Simulation summary

(0001) surface of β-Si$_3$N$_4$ covered with NH$_2$ (6.0 nm⁻²) and NH (6.0 nm⁻²), reaction N-SiH2I* + N → N-SiHI* + NH (hydrogen abstraction by a radical; following N-H* + SiH2I2 → N-SiH2I* + HI; the grafted Si is bonded to one NH of the surface), 1.50 nm² cell | HSE06-D3(BJ)//r2SCAN+rVV10 (remark: not checked against measurements) | energy of reaction ΔE$_r$ (reactants and products both separated): 0.15 eV | ΔE (separated reactants → adsorbed products, before desorption): -0.03 eV | desorption energy E$_{des}$ of the gaseous product: 0.18 eV
polar orthorhombic (Pca21) HfO2 with Ca on 3.12% of the cation sites and compensating vacancies on 1.56% of the O sites, stress-free, one quasi-random Hf31CaO63 cell | DFT (PBEsol) (remark: not checked against measurements) | average high-frequency dielectric constant ε$_∞$: 5.07
Cu(100) surface carrying 7.9 adsorbed hydrogen atoms per nm², with no termination before adsorption, reaction H(g) → H(surface), 1.01 nm² cell | rev-vdW-DF2//r2SCAN+rVV10 (remark: r2SCAN+rVV10 missed its lab check; a rebuilt layer, which a real surface needn't reach) | average reaction energy from zero to this coverage: -2.57 eV
gas-phase dissociative ionization e⁻ + Ge(NHMe)(NEtMe) → Ge(NHMe)⁺ + NEtMe + 2 e⁻ | B2GP-PLYP-D3(BJ)//ωB97X-D3(BJ) (remark: not checked against measurements) | minimum energy thermochemically required for the reaction at 0 K: 9.69 eV
alpha-Al2O3 [R-3c], interstitial Ti | r2SCAN meta-GGA (remark: the spin is unsure; a lower state may be missing) | no. of unpaired e⁻ (charge 0): 2 | Ti local moment for q = 0 (PAW sphere): 1.51 μ_B
electron-induced ion-pair dissociation of gaseous InH(NH$_3$) into NH$_3$⁺ and InH⁻ | PBE0-D3(BJ)//ωB97X-D3(BJ) (remark: not checked against measurements) | minimum energy thermochemically required for the reaction at 0 K: 10.03 eV
the second intermediate in the aqueous cleavage of the Hf-O bond of Hf(OH)3-OY(OH)2(H2O) (a cluster model of doped or mixed HfO2) by HF2⁻, 3 further explicit waters, etchant at 1 mol/L, a path on which the metal first binds the new group; at this point: with the bond whole and a new group other than water on the metal | ωB97M-V/SMD//B3LYP-D4 | Wiberg bond order between the central Hf and the leaving O: 0.23 | q$_{IAO}$(central Hf): 1.73 e | leaving-oxygen IAO charge: -0.69 e | Hf-F Wiberg bond order (new bond): 0.60
non-crystalline InGaZnO$_4$, O atom (bonded to 2 Ga and 1 Zn; 3.54 Å from the defect) at interstitial H (charge -1; as a hydroxyl; nearest metals Ga at 2.5 Å, Ga at 2.5 Å, Zn at 2.6 Å, Zn at 3.0 Å and In at 3.3 Å) | LAK on r2SCAN geometries (remark: such values missed their lab check; a learned potential made the glass; it may ionize in a larger cell; metals trap two of the electrons, and in HSE06 such forms are almost never as stable as charge +1; includes a lasting rearrangement of the glass) | oxygen-17 quadrupolar coupling C_Q: 5.22 MHz
α-cristobalite SiO$_2$(101) surface with a single-silanol density of 4.9 nm⁻², reaction O-HfCl3* + H → O-HfCl2* + HCl (ligand's removal by a hydrogen atom; following O-H* + HfCl4 → O-HfCl3* + HCl; the grafted Hf is bonded to one O and one OH of the surface), 1.63 nm² cell | HSE06-D3(BJ)//r2SCAN+rVV10 (remark: not checked against measurements; a lower path may exist; no saddle was found) | activation energy with respect to the adsorbed reactant: 0.82 eV | overall barrier height, largest energy difference between any state and a later, higher one, counting desorption: 0.83 eV
tetragonal lead(II) titanate [P4mm], Mo$_{\mathrm{i}}$ | DD-RSH-CAM (remark: a lower state may be missing; less sure for a partly filled d or f shell; this method missed its lab check) | transition level ε(5+/4+) measured from the VBM: 1.06 eV | transition level ε(5+/4+) measured down from the CBM: 2.82 eV | transition level ε(4+/2+) measured from the VBM: 1.97 eV | transition level ε(4+/2+) measured down from the CBM: 1.91 eV
Al2Lu [Fd-3m], 0.2 at.% excess Al | RPBE + dilute-defect thermodynamics (remark: the same calculation in r2SCAN missed its lab check on diffusion in compounds; a lower path may exist) | E$_a$ = E$_f$ + E$_m$ for diffusion by the Lu interstitial mechanism at 300 °C, effective value: 7.07 eV
interstitial O in amorphous In-Ga-Zn oxide (In:Ga:Zn = 1:3:2), at a site where it rests at charge 0 as a peroxide ion, with O bonded to Ga at 1.87 Å, Zn at 2.06 Å, Zn at 2.44 Å, and O bonded to Zn at 1.94 Å, Zn at 1.99 Å | r2SCAN meta-GGA (remark: a learned potential made the glass; not checked against measurements, and a related check on crystals missed; a single hole may be bound too weakly; one site in one model) | transition level ε(0/1-) measured down from the CBM: 0.65 eV | transition level ε(1-/2-) measured down from the CBM: 1.16 eV | transition level ε(0/1-) measured from the VBM: 1.06 eV | transition level ε(1-/2-) measured from the VBM: 0.54 eV
diamond cubic Si [Fd-3m], interstitial Al, in the lowest form on its migration path | r2SCAN meta-GGA (remark: a rival form or path lies close; this method missed its lab check) | principal value of the isotropic elastic dipole tensor, P, for q = +1 and E$_F$ = E$_{VBM}$ (positive = expansive): 7.2 eV
amorphous sp²-bonded BN, one Ne atom, at one cell's bottleneck, in a ring of 7 B and 7 N atoms, centred 2.01 Å from the nearest atom of the undisturbed glass, closest contact Ne to N 2.27 Å | PBE0-D3(BJ) on r2SCAN+rVV10 geometries (remark: not checked against measurements; the glass is a bond-switching model) | bottleneck energy of the easiest permeation path through the glass, relative to the permeant in vacuum: 2.04 eV | migration barrier from the lowest-energy site to the highest saddle point on the most favorable path through the glass: 2.15 eV
an extra Cu atom in hydrogenated amorphous silicon, with 10% H, charge +1, mean over cells | r2SCAN+rVV10 on r2SCAN geometries (remark: not checked against measurements; a learned potential made the glass) | migration energy barrier to a distance of 10 Å, referenced to the lowest site: 1.13 eV
the reaction SiCl2N(C(CH3)(NCH3))(CH3)* → Me-amd* + SiCl2* on Ru/Si-terminated CsCl-type RuSi(110), Me-amd: N,N'-dimethylacetamidinate | r2SCAN+rVV10//rev-vdW-DF2 (remark: not checked against measurements) | ΔE$_{rxn}$ (species adsorbed separately): 0.13 eV
hexafluoroacetylacetone (enol) adsorbed on bare monoclinic ZrO2(-111), coverage 0.75 per nm², intact | HSE06-D3//r2SCAN+rVV10 (remark: not checked against measurements; at best metastable, as a reacted form is lower in r2SCAN+rVV10) | adsorbate binding energy E$_b$ (more negative = stronger binding): -2.48 eV
the gas-phase abstraction Ru(chd)(CO)3 + OH → Ru(cyclo[CH2CHCHCHCHCH])(CO)3 + H2O, chd: 1,3-cyclohexadiene | PBE0-D3(BJ)//ωB97X-D3(BJ) (remark: the same calculation in ωB97M-V missed its lab check on activation energies) | ΔH‡(298 K) relative to separated reactants on the doublet surface: -21.7 kJ/mol
amorphous oxide of In and Zn in the atomic ratio 1:1, O atom (neighbours Zn at 1.92 Å (which has 4 O), In at 2.15 Å (5 O), In at 2.39 Å (6 O), In at 2.41 Å (6 O)), defect-free, quenched sample 4 | HSE06 ΔSCF on r2SCAN geometries (remark: not checked against measurements; a learned potential made the glass) | O 1s XPS binding energy shift vs. the mean over O atoms in the defect-free film: -0.39 eV
TiN (titanium(III) nitride) [Fm$\bar{3}$m], Co diffusion via vacancies, on Ti's site, paired with a vacancy of Ti | optB86b-vdW on r2SCAN geometries (remark: not checked against measurements) | solute–vacancy binding energy (positive = attractive): 0.05 eV
surface reaction MoI$_4$(ads) + SiI$_3$(ads) → MoI$_3$(ads) + SiI$_4$(ads) on Si-terminated Mo$_3$Si(110) | rev-vdW-DF2 (remark: this method puts whole depositions too far uphill) | ΔE$_{rxn}$ (species adsorbed separately): -0.31 eV
Mo (110), bare, reaction Mo(CO)6 → Mo(CO)5* + CO*, 1.12 nm² cell | r2SCAN+rVV10 | Bader atomic charge of the C atom taking part in the reaction, at the transition state: -0.13 e
wurtzite GaN containing 33.3 at.% gadolinium relative to total cations, (0001) film at +2% biaxial strain, one quasi-random Ga32Gd16N48 cell, single domain | DFT-LDA (remark: not checked against measurements) | piezoelectric tensor element e33: 2.05 C/m² | piezoelectric tensor element e31: -0.58 C/m² | piezoelectric tensor element e15: -0.25 C/m² | e31,f: -1.66 C/m²
ZnP4 [P41212] | r2SCAN+rVV10//rev-vdW-DF2 (remark: not checked against measurements) | heat of formation at 298 K from solid zinc and black phosphorus, with harmonic phonons: -0.154 eV/atom